When an O atom (neighbours Ga at 1.82 Å (which has 5 O), Ga at 1.85 Å (4 O), In at 2.09 Å (6 O); 3.66 Å from the defect) at interstitial H (charge -1; as H on metal; nearest metals Ga at 1.5 Å, Ga at 1.9 Å, Ga at 2.8 Å, In at 3.0 Å and Ga at 3.1 Å) in amorphous indium-gallium oxide (1:2 In:Ga) is calculated with LAK ΔSCF on r²SCAN geometries (remark: not checked against measurements; a learned potential made the glass; usually not the lowest form at this charge; without the cell's charged background, about 0.2 eV higher per unit of positive charge), the oxygen 1s core-level binding energy minus its mean value in the film without defects is -0.24 eV.
When an O atom (bonded to O, and to 2 Zr of the surface) of intact adsorbed O3 on clean (-111) face of ZrO2 in the monoclinic phase (adsorbate coverage of 0.75 per nm²) is calculated with HSE06 ΔSCF on r²SCAN+rVV10 geometries (remark: not checked against measurements; less sure, as electrons probably drifted into a level that the hole pulls down), the ΔBE(O 1s) vs. O bonded to O in O3(g) is -4.64 eV.
We ran HSE06 ΔSCF on r²SCAN geometries on a hydroxyl's O at interstitial H (charge +1) in amorphous InGaZnO4 of low density (5.24 g/cm³) (remark: a learned potential made the glass; without the cell's charged background, about 0.2 eV higher per unit of positive charge; some sites aren't minima in HSE06; some sites include a lasting rearrangement of the glass) and found that its mean O 1s binding energy of 36 sites minus that of all O atoms in the defect-free film is 1.58 eV, its XPS binding-energy shift of O 1s from the oxygen average in the defect-free film (lowest value among 36 sites) is 0.45 eV and its shift in O 1s core-electron binding energy (ΔCEBE) from the O average of the film without defects, maximum of 36 sites is 2.28 eV.
We ran r²SCAN ΔSCF on HSE06+D3(BJ) geometries on an O atom (bonded to 2 Hf at 1.97 to 1.98 Å with an angle of 102°; 0.0 Å from the defect's centre; 1.2 Å into the amorphous HfO2 from the interface) at an O dangling bond (backed by two Hf) (charge -1; 1.2 Å into the amorphous HfO2 from the interface) in a stack of a-HfO2/1L-WS2 heterostructure (remark: atoms' shifts narrowly missed their lab check; one small model of the interface) and found that its ΔEB(O 1s) referenced to the average line position inside the a-HfO2 layer without the defect is -1.56 eV.
We ran r²SCAN ΔSCF on r²SCAN+rVV10 geometries on an O atom (in C4H10O2P; bonded to P, and to W of the surface; accepting an H bond from O) of reacted BuPO3H2 (split into C4H10O2P (on W) and OH (on W)) on bare W(110) slab (adsorbate coverage of 0.67 per nm²) (remark: not checked against measurements; other products may be lower) and found that its core-level O 1s binding-energy shift (relative to O bonded to P in gaseous BuPO3H2, after adding the adsorbate-free surface's work function) is -0.87 eV, its initial-state part of the O 1s shift (relative to O bonded to P in gaseous BuPO3H2, after adding the adsorbate-free surface's work function) is 2.40 eV and its final-state (screening) part of the O 1s shift (relative to O bonded to P in gaseous BuPO3H2, after adding the adsorbate-free surface's work function) is -3.27 eV.
We ran r²SCAN ΔSCF on r²SCAN+rVV10 geometries on an O atom (bonded to H and C, and to 2 Ta of the surface) of intact adsorbed iPrOH on bare Ta(110) (coverage 0.81 per nm²) (remark: not checked against measurements; at best metastable, as a reacted form is lower) and found that its core-level O 1s binding-energy shift (relative to O bonded to H and C in gaseous iPrOH, after adding the adsorbate-free surface's work function) is 0.04 eV, its initial-state part of the O 1s shift (relative to O bonded to H and C in gaseous iPrOH, after adding the adsorbate-free surface's work function) is 3.68 eV and its final-state (screening) part of the O 1s shift (relative to O bonded to H and C in gaseous iPrOH, after adding the adsorbate-free surface's work function) is -3.64 eV.
We ran HSE06 ΔSCF on r²SCAN geometries on an O atom (of a hydroxyl; neighbours In at 2.14 Å (which has 5 O), In at 2.19 Å (5 O), In at 2.34 Å (5 O); H at 1.020 Å; 1.02 Å from the defect) at interstitial H (charge -1; as a hydroxyl; nearest metals Ga at 2.5 Å, In at 2.5 Å, In at 2.7 Å, In at 2.7 Å and In at 2.8 Å) in amorphous In-Ga oxide (In:Ga = 1:1) (remark: a learned potential made the glass; it may ionize in a larger cell; metals trap two of the electrons, and in HSE06 such forms are almost never as stable as charge +1; includes a lasting rearrangement of the glass; without the cell's charged background, about 0.2 eV higher per unit of positive charge) and found that its oxygen 1s core-level binding energy minus its mean value in the film without defects is 0.98 eV.
We ran HSE06 ΔSCF on r²SCAN+rVV10 geometries on an O atom (bonded to C; O-C 1.14 Å) of intact adsorbed Mo(CO)6 on adsorbate-free hexagonal La2O3(0001) (adsorbate coverage of 0.83 per nm²) (remark: its lab check passed, but had no case like this; the substrate's O line converged slowly; a bond of the surface opens; a little less sure, as it converged slowly) and found that its oxygen 1s core-electron binding energy shift (ΔCEBE) from the same level in the substrate is 5.11 eV.